Calculated properties

At the LDA level, Ga substituting for Zn (site 2 of 3) in CdZn3O4 in P3m1 (1 in 12) (remark: doubtful: it includes the strain energy of another functional's geometry) shows a ΔE_sub of -0.72 eV.

According to HSE06, the (11-20) surface of CdZn₂SSe₂ in P3m1, trigonal (10.1 Å thick film) has an ionization potential of 6.40 eV.

At the HSE06@PBE level, a freestanding sheet of ordered Cd₀.₅Zn₀.₅Cl₂ in C2/m, monoclinic (2-layer) shows a computed smallest direct gap of 5.249 eV.

At the PBE level, RuTeSe in P2₁3, cubic shows a V/N of 20.2 A^3/atom.

According to PBEsol, TaMoC₂ in P-6m2, hexagonal has a DOS within ~0.4 eV of EF of 0.510 states/eV per atom.

According to r2SCAN, the (111) surface of cubic Rb₂S (9.0 Å thick film) has an EA of 0.80 eV.

At the r2SCAN level, a neutral As vacancy defect (VAs) in Be₂SiGeAs₄ in I-4, tetragonal (supercell of 32 atoms) (remark: doubtful) shows a net spin magnetisation per cell of 0.984 Bohr magnetons.

According to PBEsol, Al₂NP in R-3m, rhombohedral has an E_f of -0.53 eV/atom.

According to rVV10, alpha-Y has a DOS within ~0.2 eV of EF of 2.000 states/eV per atom and a Fermi-surface average of vF of 2.625 10⁵ m/s.

According to r2SCAN, KLaHf₂O₆ in Imm2, orthorhombic (remark: doubtful: it includes the strain energy of another functional's geometry) has an E_f of -3.52 eV/atom.

At the WC level, the (100) surface of ordered W₀.₅Mo₀.₅Si₂ in Cmmm, orthorhombic (9.0 Å thick film) shows an electron work function of 4.37 eV.

According to RPBE, a neutral Cd vacancy defect (VCd) (site 6 of 6) in Cd₃SeTe₂ in Pm, monoclinic (24-atom host supercell, chemical potentials taken from the elemental phases) (remark: doubtful: it includes the strain energy of another functional's geometry) has an E_form of 2.06 eV.

At the PBE level, a neutral Ba vacancy defect (VBa) in Ba₂ZrNbO₆ in P4/mmm, tetragonal (supercell of 30 atoms) shows an average displacement of first-nearest-neighbor atoms away from the defect site of 0.075 angstrom and a max. displacement of host atoms of 0.145 angstrom.

According to LDA, a neutral Te-on-Sb antisite (TeSb) (site 1 of 3) in a sheet of BiSb₃Te₆ (supercell of 20 atoms) (remark: doubtful) has an electron work function of 4.78 eV.

According to PBE, the (0001) surface of Li₅Sn₂ in R-3m, rhombohedral (13.2 Å thick film) has an electron work function of 3.43 eV.

According to PBE, Sc5Al2InN8 in Cmm2 (remark: doubtful: it includes the strain energy of another functional's geometry) has an E_f of -1.41 eV/atom.

According to rigid-ion Morse (force field), the (11-20) surface of LiNbO3-type ZnSnO3 in R3c (10.7 Å film) has a surface energy σ of 1.98 J m⁻².

At the PBEsol level, the (010) surface of Fe₃CoPdNi in Cm, monoclinic (3.6 Å thick film) shows a mean distance to the closest neighbouring atom of 2.385 angstrom, a vertical distance between the film's topmost and bottommost nuclei of 2.222 angstrom and a separation of the closest pair of atoms of 2.321 angstrom.

According to r2SCAN, a neutral Au vacancy defect (VAu) (12-fold site) in gamma-brass Au₅Cd₈ (supercell of 26 atoms) (remark: doubtful) has a DOS within ~0.4 eV of EF of 0.281 states/eV per atom.

According to PBEsol, the (10-10) surface of InAlO₃ in P6₃/mmc, hexagonal (5.6 Å thick film) has a surface energy σ of 0.94 J m⁻².

According to LDA, a freestanding sheet of GeBi₂Te₄ in R-3m, rhombohedral (2-layer) has a computed smallest direct gap of 0.592 eV. Experimentally, bulk GeBi2Te4 (trigonal, R-3m) has a band gap of 0.19 eV.

At the HSE06 level, the (001) surface of Si in C2/m, monoclinic (H-terminated 4.7 Å slab) shows a computed E_gap of 2.67 eV. In the lab, bulk Si (cubic, Fd-3m) shows a band gap of 1.11 eV.

According to LDA, the (001) surface of rock-salt PbSe (9.3 Å thick film) has an ionization potential of 4.60 eV.

According to PW91, Hf3ZrSn4S16 in P2/m has an electron effective mass of 0.19 m_0.

At the PET-OMat-S (machine-learned potential) level, the (100) surface of Ruddlesden–Popper Cs₂CdCl₄ (5.4 Å thick film) shows a surface energy σ of 0.10 J m⁻².

According to LDA, a sheet of WMoTe4 in Pmn21 (1 layer) (remark: doubtful: it includes the strain energy of another functional's geometry) has an E_f of -0.15 eV/atom.

At the r2SCAN level, ordered Sn₀.₅Si₀.₅ in Imm2, orthorhombic (remark: doubtful: the gap is so narrow that the bands may be crossed or inverted) shows a computed E_gap of 0.11 eV.

At the RPBE level, a neutral Al-on-Cu antisite (AlCu) (site 2 of 3) in PtCu₃Al₈ in C222, orthorhombic (36-atom host supercell, chemical potentials taken from the elemental phases) (remark: doubtful: it includes the strain energy of another functional's geometry) shows an E_form of 0.81 eV.

According to PBE, Zr₄ZnGeC₂ in P-6m2, hexagonal has a DOS within ~0.4 eV of EF of 0.501 states/eV per atom.

According to PBEsol, a neutral Sr vacancy defect (VSr) (10-fold site) in Sr₂Ca₂Sb₂O in Imm2, orthorhombic (supercell of 35 atoms) has an average displacement of first-nearest-neighbor atoms away from the defect site of 0.017 angstrom and a max. displacement of host atoms of 0.143 angstrom.

At the PET-OMAD-S (machine-learned potential) level, TaNbRe2Si8 in P-1 shows an isotropic shear modulus μ (Hill approximation) of 142.9 GPa, a Young's modulus (Voigt–Reuss–Hill average) of 345.4 GPa, a highest Γ-point phonon frequency of the simulation cell of 401.9 cm^-1, an energy relative to the composition-weighted average of NbReSi₄ and TaReSi₄ in their C2/m forms of 0.227 meV/atom, a Poisson's ratio from the Hill-averaged bulk and shear moduli of 0.209 and a polycrystalline longitudinal sound velocity of 6.607 km s⁻¹.

According to PBE, HfNi2Si2 in I4/mmm has a cell parameter a of 3.753 angstrom and a unit cell dimension c of 9.686 angstrom.